| Crystal | Symmetry | System | Theory | Remark | Defect formation energy with EF halfway between the VBM and CBM [eV] |
|---|---|---|---|---|---|
| Ca₂SnO₄ (calcium tin oxide) | #74 | chlorine substitutional on oxygen (ClO), lattice site 8h, frac. coords 0 0.04 0.25, in the growth limit where the defect forms most readily | r²SCAN with HSE06 band edges | - | 0.02 |
| triclinic Ag₂Mo₂O₇ | - | tantalum substitutional on molybdenum (TaMo), 2i site at (0.24, 0.73, 0.04), in equilibrium with the host's decomposition products | r²SCAN with HSE06 band edges | - | 0.76 |
| BaBiSbO₆ | #163 | lanthanum substitutional on barium (LaBa), in equilibrium with the host's decomposition products | r²SCAN with HSE06 band edges | further charges may be stable | 0.24 |
| monoclinic ZrO₂ | - | tantalum interstitial (Taᵢ), optimal growth conditions for forming the defect | r²SCAN with HSE06 band edges | further charges may be stable | 1.16 |
| Y₃ONS₂ | #12 | sulfur vacancy (VS), 4i site at (0.22, 0, 0.15), under the growth conditions most favorable for the defect | r²SCAN with HSE06 band edges | further charges may be stable | 0.94 |
| alphaII-VO(PO₄) | - | molybdenum substitutional on vanadium (Mo_V), optimal growth conditions for forming the defect | r²SCAN+rVV10 with HSE06 band edges | further charges may be stable | -0.39 |
| Y₄Hf₃O₁₂ (yttrium hafnium oxide) | #2 | hafnium on the yttrium site (HfY), 2i site at (0.11, 0.13, 0.4), under the growth conditions most favorable for the defect | r²SCAN with HSE06 band edges | - | -1.23 |
| Ti₃GeO₈ | #21 | germanium on the titanium site (GeTi), Wyckoff position 2a at (0, 0, 0), chemical potentials most favourable to the defect | r²SCAN with HSE06 band edges | - | 0.32 |
| La₅O₂NS₄ | #12 | fluorine substitutional on sulfur (FS), 4i site at (0.34, 0, 0.76), under the growth conditions most favorable for the defect | r²SCAN with HSE06 band edges | further charges may be stable | -0.36 |
| GaN (gallium nitride) | - | potassium substitutional on gallium (KGa), optimal growth conditions for forming the defect | r²SCAN with HSE06 band edges | - | 6.30 |
| Ba2Sn3O8 | C2/m | Cl on O's site, site 4i at 0.4 0 0.52, in the growth that favours it most | r²SCAN with HSE06 band edges | further charges may be stable | 0.28 |
| AgCd₂GaS₄ (silver cadmium gallium sulfide) | #31 | manganese substitutional on gallium (MnGa), optimal growth conditions for forming the defect | r²SCAN with HSE06 band edges | - | 0.58 |
| BaLa2O4 | Fd-3m | Y on Ba's site, in the growth that favours it most | r²SCAN with HSE06 band edges | further charges may be stable | -0.21 |
| Tl2HfSe3 | P21/m | Gd on Hf's site, in the growth that favours it most | r²SCAN+rVV10 with HSE06 band edges | - | -0.40 |
| BaSi2O5 | Pnma | Cl on O's site, site 8d at 0.09 0.04 0.76, in the growth that favours it most | r²SCAN with HSE06 band edges | - | 1.03 |
| BaZrO₃ (barium zirconium oxide) | #167 | lanthanum substitutional on barium (LaBa), optimal growth conditions for forming the defect | r²SCAN with HSE06 band edges | further charges may be stable | -1.42 |
| Lu₂WO₆ (lutetium tungsten oxide) | #19 | tungsten on the lutetium site (WLu), Wyckoff position 4a at (0.01, 0.1, 0.47), chemical potentials most favourable to the defect | r²SCAN with HSE06 band edges | further charges may be stable | -1.41 |
| AlTaO4 | Pbcn | Si on Al's site, in the growth that favours it most | r²SCAN with HSE06 band edges | further charges may be stable | -0.88 |
| ordered Cd₀.₇₅Zn₀.₂₅S | #215 | cadmium self-interstitial (Cdᵢ), optimal growth conditions for forming the defect | r²SCAN with HSE06 band edges | further charges may be stable | 0.59 |
| MgNb₂O₆ (magnesium niobium oxide) | #60 | tungsten substitutional on niobium (WNb), optimal growth conditions for forming the defect | r²SCAN with HSE06 band edges | further charges may be stable | -0.95 |
| cubic double perovskite Ba₂YTaO₆ | - | barium on the yttrium site (BaY), optimal growth conditions for forming the defect | r²SCAN with HSE06 band edges | further charges may be stable; The perfect crystal gains by a distortion that a defect or a carrier set off in another calculation, so it is probably unstable at 0 K, and these numbers are for the undistorted form | 0.50 |
| BaGeOF₄ | #57 | aluminum substitutional on germanium (AlGe), optimal growth conditions for forming the defect | r²SCAN with HSE06 band edges | further charges may be stable | 0.57 |
| Mg6CdZnO8 | P4/mmm | Li on Cd's site, in the growth that favours it most | r²SCAN with HSE06 band edges | Its formation energy is below zero at every Fermi level, so either the crystal takes up this defect in bulk, or a competing phase that would limit it isn't listed | -1.90 |
| CsTa₃O₆(SeO₃)₂ | #164 | molybdenum substitutional on tantalum (MoTa), 2d site at (1/3, 2/3, 0.3), at the chemical potential limit minimizing the defect formation energy | r²SCAN with HSE06 band edges | further charges may be stable | -0.46 |
| Li2GeF6 | P42/mnm | Sb on Ge's site, in the growth that favours it most | r²SCAN with HSE06 band edges | - | 0.22 |
| Sr₇Hf(BO₃)₆ | #148 | hafnium on the strontium site (HfSr), Wyckoff position 3a at (0, 0, 0), chemical potentials most favourable to the defect | r²SCAN with HSE06 band edges | - | -0.69 |
| double perovskite Sr₂ScSbO₆ | #14 | cobalt substitutional on scandium (CoSc), optimal growth conditions for forming the defect | r²SCAN with HSE06 band edges | further charges may be stable | -0.02 |
| Mg2SiO4 | Fd-3m | O vacancy, in the growth that favours it most | r²SCAN with HSE06 band edges | - | 2.10 |
| high-pressure clinoenstatite (MgSiO3) | C2/c | Si on Mg's site, site 4e at 0 0.1 0.25, in the growth that favours it most | r²SCAN with HSE06 band edges | further charges may be stable | 1.37 |
| ZnSb₂O₄ | #135 | aluminum substitutional on zinc (AlZn), optimal growth conditions for forming the defect | r²SCAN with HSE06 band edges | further charges may be stable | 0.00 |
| ZnO (zinc oxide) | - | vanadium substitutional on zinc, optimal growth conditions for forming the defect | r²SCAN with HSE06 band edges | further charges may be stable | -1.01 |
| BaSb2O6 | P-31m | Mo on Sb's site, in the growth that favours it most | r²SCAN with HSE06 band edges | - | 0.39 |